Computed values

| Compound | Symmetry | Theory | Remark | net magnetization [μB/atom] |
|---|---|---|---|---|
| Y2B2Cl | P-6m2 | PBE | - | 0.00 |
| LiTl2AlF6 | Fm-3m | r²SCAN+rVV10 | - | 0.00 |
| cubic AcIr3B | Pm-3m, cubic | r²SCAN+rVV10 | - | 0.00 |
| orthorhombic CsIr | Cmcm, orthorhombic | PBE | - | 0.00 |
| Sr2PtAu | Fm-3m | r2SCAN | - | 0.00 |
| trigonal LiGaP2S6 | P312, trigonal | optB86b-vdW | - | 0.00 |
| cubic NaTl2ScF6 | Fm-3m, cubic | r²SCAN+rVV10 | - | 0.00 |
| orthorhombic Ac2RuIn | Pmmn, orthorhombic | r²SCAN+rVV10 | - | 0.00 |
| LiPaO3 | Pm-3m | r2SCAN | - | 0.00 |
| rhombohedral Li3Ba4PdP2 | R3m, rhombohedral | r2SCAN | - | 0.09 |
| orthorhombic Na2CaCl4 | Imma, orthorhombic | r²SCAN+rVV10 | - | 0.00 |
| tetragonal Th3Si2 | P4/mbm, tetragonal | PBE | - | 0.00 |
| cubic LaIrSi | P213, cubic | r2SCAN | - | 0.00 |
| orthorhombic NpBi2 | Cmce, orthorhombic | r2SCAN | - | 0.00 |
| tetragonal BaMgGe | P4/nmm, tetragonal | r2SCAN | - | 0.00 |
| PaOs3 | Pm-3m | PBE | - | 0.00 |
| RaAgAs | P63/mmc | r²SCAN+rVV10 | - | 0.00 |
| Ba2In2O5 | Ima2 | r²SCANh | - | 0.00 |
| tetragonal TmAgPo2 | P-421m, tetragonal | r²SCAN+rVV10 | 4f moments left out | 0.00 |
| orthorhombic MoRhP | Pnma, orthorhombic | r2SCAN | - | 0.00 |
| orthorhombic CsCaI3 | - | r²SCAN+rVV10 | - | 0.00 |
| orthorhombic TlCuHfS3 | Cmcm, orthorhombic | r²SCAN+rVV10 | - | 0.00 |
| tetragonal Na2Mg2Hf6Tc5 | I4/mmm, tetragonal | r²SCAN+rVV10 | - | 0.00 |
| monoclinic FeCoGeAs | P21/c, monoclinic | r2SCAN | - | 0.00 |
| hexagonal YAgSn | P63mc, hexagonal | r2SCAN | - | 0.00 |
| hexagonal NdZnON | P63mc, hexagonal | r2SCAN | 4f moments left out | 0.00 |
| Cs2AgBiCl6 double perovskite | Fm-3m | vdW-DF3-opt2 | - | 0.00 |
| cubic Cs2TlYF6 | Fm-3m, cubic | r2SCAN | - | 0.00 |
| tetragonal YCuAs2 | P4/nmm, tetragonal | r2SCAN | - | 0.00 |
| tetragonal LiReNiAl3 | P4mm, tetragonal | r²SCAN+rVV10 | - | 0.00 |
| tetragonal GaOCl | P4/nmm, tetragonal | HSE06+D3 | - | 0.00 |
| ZrP | Fm-3m | r2SCAN | - | 0.00 |